{"formula": "YAlF6", "sg": "Fm-3m", "case": "+3% biaxial strain in the (001) plane", "xc": "revTPSS", "energy relative to the unstrained cell [meV/atom]": 18.39, "mean in-plane stress, positive in tension [GPa]": 6.536}
{"formula": "B3 beryllium telluride", "case": "+6.75% shear strain between [110] and [001]", "xc": "GFN1-xTB (tight binding)", "energy relative to the unstrained cell [meV/atom]": 22.74, "shear stress [GPa]": 5.063}